DFT results

rev-vdW-DF2//r2SCAN+rVV10 run on fluorinated anatase TiO2(101) at an F density of 10.3 per nm², reaction Ti* + F* + HCOOH(g) → Ti(HCOO)* + HF(g) at a top Ti atom (originally bonded to 4 O and 2 F), periodic surface cell, 1.16 nm² in area (remark: not checked against measurements) finished: reaction energy of ligand uptake = 0.47 eV
RPBE//r2SCAN+rVV10 run on β-ZrF4(100) with one added ZrF4 unit, reaction Zr* + F* + Htfac(g) → Zr(tfac)* + HF(g) (tfac = trifluoroacetylacetonate) at the added Zr atom (originally bonded to 6 F), 1.54 nm² cell (remark: not checked against measurements) finished: reaction energy of ligand uptake = 0.14 eV
HSE06-D3(BJ)//r2SCAN+rVV10 run on GaF3 (01-12) facet at its site of sixfold coordination, reaction Ga(OCH3)2* + F* + Si(CH3)3(OCH3)(g) → Ga(OCH3)3* + SiF(CH3)3(g) at a top Ga atom (originally bonded to 6 F), periodic surface cell, 2.01 nm² in area (remark: not checked against measurements; a state may be metastable) finished: reaction energy of ligand uptake = -0.09 eV
ωB97M-V//r2SCAN+rVV10 run on fluorinated m-HfO2(-111), F areal density 18.3 × 10¹⁴ cm⁻², reaction Hf(OH)3* + F* + H2O(g) → Hf(OH)4* + HF(g) at a top Hf atom (originally bonded to 6 F; already out on the surface, 6.3 Å from its lattice site), restructured surface, 1.31 nm² supercell (remark: not checked against measurements; a state is an ion pair, not a neutral adsorbed molecule; a state may be metastable; includes a rearrangement of the surface; the surface has many rebuilt forms, and lower ones may exist; the surface is metastable, as it has a lower form) finished: reaction energy of ligand uptake = 0.14 eV
r2SCAN+rVV10 run on HfF4(-111) surface, reaction Hf(CH3)* + F* + CH4(g) → Hf(CH3)2* + HF(g) at a top Hf atom (originally bonded to 6 F), periodic surface cell, 1.78 nm² in area (remark: not checked against measurements) finished: reaction energy of ligand uptake = 2.49 eV
rev-vdW-DF2//r2SCAN+rVV10 run on fluorinated bixbyite Y2O3(111) with 3.1 F/nm², reaction Y(OCH3)2* + F* + Si(CH3)3(OCH3)(g) → Y(OCH3)3* + SiF(CH3)3(g) at a top Y atom (originally bonded to 3 O and 3 F), periodic surface cell, 1.94 nm² in area (remark: not checked against measurements) finished: reaction energy of ligand uptake = 0.03 eV
rev-vdW-DF2//r2SCAN+rVV10 run on α-AlF3 (11-20) surface, reaction Al(NMe2)* + F* + Ga(NMe2)3(g) → Al(NMe2)2* + GaF(NMe2)2(g) at a top Al atom (originally bonded to 5 F), periodic surface cell, 1.39 nm² in area (remark: not checked against measurements; a state may be metastable) finished: reaction energy of ligand uptake = 0.27 eV